Computed values

formula; space group; theory; result
tetragonal AgAuPdSc; I-4m2, tetragonal; r2SCAN; "plasma frequency 4.49 eV; rms Fermi velocity 5.79 ×10⁵ m/s; resistivity times mean free path 15.3 ×10⁻¹⁶ Ω m²; lowest plasma frequency 4.32 eV; highest plasma frequency 4.80 eV; resistivity times mean free path along best axis 12.6 ×10⁻¹⁶ Ω m²"
tetragonal Pd9PtSb2; P4/mmm, tetragonal; r2SCAN; "plasma frequency 2.90 eV; rms Fermi velocity 3.04 ×10⁵ m/s; resistivity times mean free path 19.9 ×10⁻¹⁶ Ω m²; lowest plasma frequency 2.78 eV; highest plasma frequency 3.13 eV; resistivity times mean free path along best axis 17.3 ×10⁻¹⁶ Ω m²"
cubic Sc6Te8Y; Fm-3m, cubic; r2SCAN+rVV10; "plasma frequency 3.66 eV; rms Fermi velocity 4.93 ×10⁵ m/s; resistivity times mean free path 19.2 ×10⁻¹⁶ Ω m²"
CaCuAg; P-6m2; r2SCAN; "plasma frequency 6.02 eV; rms Fermi velocity 9.06 ×10⁵ m/s; resistivity times mean free path 12.6 ×10⁻¹⁶ Ω m²; lowest plasma frequency 4.96 eV; highest plasma frequency 6.49 eV; resistivity times mean free path along best axis 11.0 ×10⁻¹⁶ Ω m²"
tetragonal CaGe3Rh; I4mm, tetragonal; r2SCAN; "plasma frequency 4.27 eV; rms Fermi velocity 6.37 ×10⁵ m/s; resistivity times mean free path 18.3 ×10⁻¹⁶ Ω m²; lowest plasma frequency 3.92 eV; highest plasma frequency 4.89 eV; resistivity times mean free path along best axis 13.8 ×10⁻¹⁶ Ω m²"
orthorhombic Cu5Ga2Pt; Pbam, orthorhombic; r2SCAN; "plasma frequency 5.68 eV; rms Fermi velocity 6.96 ×10⁵ m/s; resistivity times mean free path 11.4 ×10⁻¹⁶ Ω m²; lowest plasma frequency 5.46 eV; highest plasma frequency 5.79 eV; resistivity times mean free path along best axis 11.2 ×10⁻¹⁶ Ω m²"
FeCo2; C2/m; r2SCAN; "plasma frequency 7.23 eV; rms Fermi velocity 5.78 ×10⁵ m/s; resistivity times mean free path 7.28 ×10⁻¹⁶ Ω m²; lowest plasma frequency 7.07 eV; highest plasma frequency 7.48 eV; resistivity times mean free path along best axis 6.63 ×10⁻¹⁶ Ω m²"
Mn5Co; Cmmm; r2SCAN; "plasma frequency 3.62 eV; rms Fermi velocity 3.26 ×10⁵ m/s; resistivity times mean free path 13.6 ×10⁻¹⁶ Ω m²; lowest plasma frequency 2.61 eV; highest plasma frequency 4.15 eV; resistivity times mean free path along best axis 10.6 ×10⁻¹⁶ Ω m²"
tetragonal Ca4In3Pd; P4/mmm, tetragonal; r2SCAN; "plasma frequency 5.78 eV; rms Fermi velocity 8.40 ×10⁵ m/s; resistivity times mean free path 13.2 ×10⁻¹⁶ Ω m²; lowest plasma frequency 5.76 eV; highest plasma frequency 5.82 eV; resistivity times mean free path along best axis 12.5 ×10⁻¹⁶ Ω m²"
cubic Ge7Ni16Zr6; Fm-3m, cubic; r2SCAN; "plasma frequency 1.99 eV; rms Fermi velocity 1.90 ×10⁵ m/s; resistivity times mean free path 26.3 ×10⁻¹⁶ Ω m²"
rhombohedral ordered Sr0.5Ca0.5Sn3; R-3m, rhombohedral; r2SCAN; "plasma frequency 3.34 eV; rms Fermi velocity 5.58 ×10⁵ m/s; resistivity times mean free path 27.5 ×10⁻¹⁶ Ω m²; lowest plasma frequency 3.20 eV; highest plasma frequency 3.40 eV; resistivity times mean free path along best axis 26.4 ×10⁻¹⁶ Ω m²"
monoclinic Ag2Al2Cu3; C2/m, monoclinic; r2SCAN; "plasma frequency 7.20 eV; rms Fermi velocity 10.5 ×10⁵ m/s; resistivity times mean free path 10.4 ×10⁻¹⁶ Ω m²; lowest plasma frequency 7.04 eV; highest plasma frequency 7.31 eV; resistivity times mean free path along best axis 10.1 ×10⁻¹⁶ Ω m²"
Fe2Rh5Ir2; P-1; r2SCAN; "plasma frequency 2.93 eV; rms Fermi velocity 2.08 ×10⁵ m/s; resistivity times mean free path 13.1 ×10⁻¹⁶ Ω m²; lowest plasma frequency 2.71 eV; highest plasma frequency 3.23 eV; resistivity times mean free path along best axis 11.5 ×10⁻¹⁶ Ω m²"
cubic GaN2PdTi6; Fm-3m, cubic; r2SCAN; "plasma frequency 2.28 eV; rms Fermi velocity 1.82 ×10⁵ m/s; resistivity times mean free path 20.3 ×10⁻¹⁶ Ω m²; spin polarisation of current -22 %"
tetragonal Cu2FePt5; I4/mmm, tetragonal; r2SCAN; "plasma frequency 4.39 eV; rms Fermi velocity 4.72 ×10⁵ m/s; resistivity times mean free path 15.1 ×10⁻¹⁶ Ω m²; lowest plasma frequency 4.18 eV; highest plasma frequency 4.49 eV; resistivity times mean free path along best axis 14.1 ×10⁻¹⁶ Ω m²"
tetragonal AgNiPt6; P4/mmm, tetragonal; r2SCAN; "plasma frequency 4.87 eV; rms Fermi velocity 3.90 ×10⁵ m/s; resistivity times mean free path 8.89 ×10⁻¹⁶ Ω m²; lowest plasma frequency 4.47 eV; highest plasma frequency 5.05 eV; resistivity times mean free path along best axis 8.46 ×10⁻¹⁶ Ω m²"
Y6C2I7; C2/m; r2SCAN+rVV10; "plasma frequency 1.39 eV; rms Fermi velocity 2.78 ×10⁵ m/s; resistivity times mean free path 79.8 ×10⁻¹⁶ Ω m²; lowest plasma frequency 0.41 eV; highest plasma frequency 2.33 eV; resistivity times mean free path along best axis 29.7 ×10⁻¹⁶ Ω m²"
orthorhombic Au5Mg6Pt; Immm, orthorhombic; r2SCAN; "plasma frequency 7.77 eV; rms Fermi velocity 12.1 ×10⁵ m/s; resistivity times mean free path 10.3 ×10⁻¹⁶ Ω m²; lowest plasma frequency 7.57 eV; highest plasma frequency 7.95 eV; resistivity times mean free path along best axis 9.82 ×10⁻¹⁶ Ω m²"
trigonal Ag2NiO3; P-3m1, trigonal; r2SCAN+U; "plasma frequency 3.88 eV; rms Fermi velocity 4.17 ×10⁵ m/s; resistivity times mean free path 14.2 ×10⁻¹⁶ Ω m²; lowest plasma frequency 3.78 eV; highest plasma frequency 4.06 eV; resistivity times mean free path along best axis 13.6 ×10⁻¹⁶ Ω m²"
Hf2GaTe; Cmcm; r2SCAN+rVV10; "plasma frequency 3.32 eV; rms Fermi velocity 5.55 ×10⁵ m/s; resistivity times mean free path 25.4 ×10⁻¹⁶ Ω m²; lowest plasma frequency 2.56 eV; highest plasma frequency 4.00 eV; resistivity times mean free path along best axis 17.3 ×10⁻¹⁶ Ω m²"
tetragonal B2CPt2Sr; I4/mmm, tetragonal; r2SCAN; "plasma frequency 3.67 eV; rms Fermi velocity 7.28 ×10⁵ m/s; resistivity times mean free path 27.2 ×10⁻¹⁶ Ω m²; lowest plasma frequency 3.51 eV; highest plasma frequency 3.98 eV; resistivity times mean free path along best axis 23.3 ×10⁻¹⁶ Ω m²"
tetragonal Au2BaGeSn; P4/nmm, tetragonal; r2SCAN; "plasma frequency 4.42 eV; rms Fermi velocity 6.46 ×10⁵ m/s; resistivity times mean free path 17.5 ×10⁻¹⁶ Ω m²; lowest plasma frequency 2.69 eV; highest plasma frequency 5.07 eV; resistivity times mean free path along best axis 13.2 ×10⁻¹⁶ Ω m²"
Ce3NiPt2In3; P-62m; r2SCAN; "plasma frequency 2.62 eV; rms Fermi velocity 1.95 ×10⁵ m/s; resistivity times mean free path 19.7 ×10⁻¹⁶ Ω m²; lowest plasma frequency 2.24 eV; highest plasma frequency 3.24 eV; resistivity times mean free path along best axis 12.1 ×10⁻¹⁶ Ω m²"
YRh4Ga2; Pnma; r2SCAN; "plasma frequency 2.39 eV; rms Fermi velocity 2.64 ×10⁵ m/s; resistivity times mean free path 24.6 ×10⁻¹⁶ Ω m²; lowest plasma frequency 2.07 eV; highest plasma frequency 2.71 eV; resistivity times mean free path along best axis 19.0 ×10⁻¹⁶ Ω m²"